{"formula": "triclinic Mg1 O8 Sb4", "sg": "P-1, triclinic", "xc": "DFT-PBEsol", "onset of strong absorption (10 per μm) [eV]": 2.231, "reflectance at 589 nm [%]": 28.56, "refractive index at 589 nm": 3.276, "extinction coefficient at 589 nm": 0.242, "refractive index at 193 nm": 1.773, "extinction coefficient at 193 nm": 1.440}
{"formula": "trigonal Mg2 Pb1 Se2 Sn1 Te2", "sg": "P3m1, trigonal", "case": "biaxially strained by -3% in the (0001) plane, cell otherwise fixed", "xc": "DFT-r2SCAN", "onset of strong absorption (10 per μm) [eV]": 2.345, "reflectance at 589 nm [%]": 33.19, "refractive index at 589 nm": 3.715, "extinction coefficient at 589 nm": 0.103, "refractive index at 193 nm": 1.694, "extinction coefficient at 193 nm": 1.638}
{"formula": "orthorhombic As2 O6 Te1", "sg": "Cmce, orthorhombic", "xc": "DFT-r2SCAN", "onset of strong absorption (10 per μm) [eV]": 3.636, "reflectance at 589 nm [%]": 13.51, "refractive index at 589 nm": 2.157, "extinction coefficient at 589 nm": 0.090, "refractive index at 193 nm": 2.052, "extinction coefficient at 193 nm": 0.770}
{"formula": "alpha-TeO2", "xc": "SCAN+rVV10", "onset of strong absorption (10 per μm) [eV]": 3.560, "reflectance at 589 nm [%]": 18.55, "refractive index at 589 nm": 2.513, "extinction coefficient at 589 nm": 0.000, "refractive index at 193 nm": 1.930, "extinction coefficient at 193 nm": 1.482, "measured": "refractive index = 2.35"}